Computed values

OSeTlY (space group Pmm2, no. 25), +1.6% biaxial strain in the (010) plane, other dimensions held
functional: DFT (PBE)
energy relative to the unstrained cell: 3.401 meV/atom
mean in-plane stress, positive in tension: 1.163 GPa

BeCl2 (space group P-3m1, no. 164), +1.6% uniaxial strain along [1-100]
functional: PET-OMAD-S+D3(BJ) (machine-learned potential)
energy relative to the unstrained cell: 1.176 meV/atom
uniaxial stress, positive in tension: 1.404 GPa

D022 NbPd3, +1.6% biaxial strain in the (100) plane
functional: PET-OMat-S (machine-learned potential)
energy relative to the unstrained cell: 5.045 meV/atom
mean in-plane stress, positive in tension: 3.248 GPa

2H-S2Sn (space group P-3m1, no. 164), +4.5% shear strain between [11-20] and [1-100]
functional: DFT-LDA
energy relative to the unstrained cell: 7.031 meV/atom
shear stress: 2.337 GPa